Calculated properties

HSEsol gives Cs2PtBr2Cl4 in I4/mmm a formation energy of -1.35 eV/atom. r2SCAN meta-GGA gives Co15Ni3Pb intermetallic in P-3 a formation energy of 0.06 eV/atom. r2SCAN+U gives the silver copper manganese fluoride Ag6CuMn5F36 in P-1 a formation energy of -1.97 eV/atom. r2SCAN meta-GGA gives KCo2Al9 intermetallic in P6/mmm a formation energy of -0.29 eV/atom. r2SCAN meta-GGA predicts that RhCu2Be3 intermetallic in P-3m1 has a formation energy of -0.30 eV/atom. r2SCAN meta-GGA predicts that BaY2Pd3 in Cmcm has a formation energy of -0.73 eV/atom. r2SCAN meta-GGA gives Hf4CN in P-3m1 a formation energy of -1.03 eV/atom. r2SCAN meta-GGA predicts that the molybdenum oxide MoO3 in P213 has a formation energy of -2.00 eV/atom. Experiment gives MoO3 (Pnma) a formation enthalpy of -756.1 kJ/mol (298 K). r2SCAN meta-GGA predicts that the silver gold fluoride Ag7AuF4 in P3m1 has a formation energy of -0.82 eV/atom. r2SCAN+rVV10 predicts that the copper aluminum phosphide CuAlP4 in P42/n has a formation energy of -0.10 eV/atom. GGA-PBEsol predicts that the barium germanide Ba5Ge3 in P4/ncc has a formation energy of -0.56 eV/atom. r2SCAN+rVV10 gives the copper platinum tin telluride CuPt7Sn8Te8 in P1 a formation energy of -0.49 eV/atom.